First-principles data

Q: What does r²SCAN with independent particles and HSE06's gap, where absorption reaches 1 per μm give for rhombohedral SrHgO2 (R-3m, no. 166) (remark: by direct transitions alone, 0.40 eV above the indirect gap)?
A: The threshold energy hν for an absorption coefficient of 1 per micron is 4.38 eV.

Task: estimate the r²SCAN with independent particles and HSE06's gap, where absorption reaches 1 per μm result for rhombohedral BaHgO2 (R-3m, no. 166) (remark: by direct transitions alone, 0.11 eV above the indirect gap).
Answer: threshold energy hν for an absorption coefficient of 1 per micron 4.09 eV

Q: What does r²SCAN+rVV10 with independent particles and HSE06's gap, where absorption reaches 1 per μm give for Tl2BiF5 (Amm2) (gap: HSE06, wavelength: 589, thickness: 500) (remark: by direct transitions alone, 0.31 eV above the indirect gap)?
A: The threshold energy hν for an absorption coefficient of 1 per micron is 4.00 eV.

Q: What does r²SCAN+rVV10 with independent particles and G0W0's gap, where absorption reaches 1 per μm give for rhombohedral GeSe (remark: by direct transitions alone, 0.12 eV above the indirect gap)?
A: The threshold energy hν for an absorption coefficient of 1 per micron is 0.76 eV.

Task: estimate the r²SCAN with independent particles and HSE06's gap, where absorption reaches 1 per μm result for Sn2Ta2O7 (I41md) (remark: by direct transitions alone, 0.16 eV above the indirect gap).
Answer: threshold energy hν for an absorption coefficient of 1 per micron 2.74 eV

Q: What does r²SCAN with independent particles and rev-vdW-DF2's gap, where absorption reaches 1 per μm give for monoclinic InSe (remark: by direct transitions alone, 0.40 eV above the indirect gap)?
A: The threshold energy hν for an absorption coefficient of 1 per micron is 1.02 eV.

Q: What does an independent-particle absorption spectrum (r²SCAN+rVV10, shifted to HSE06's gap) give for monoclinic CsAuSe3 (C2/c, no. 15) (remark: by direct transitions alone, 0.35 eV above the indirect gap)?
A: The threshold energy hν for an absorption coefficient of 1 per micron is 2.09 eV.

Q: What does r²SCAN with independent particles and G0W0's gap, where absorption reaches 1 per μm give for monoclinic AsO2 (C2/c, no. 15) (remark: by direct transitions alone, 0.28 eV above the indirect gap)?
A: The threshold energy hν for an absorption coefficient of 1 per micron is 4.36 eV.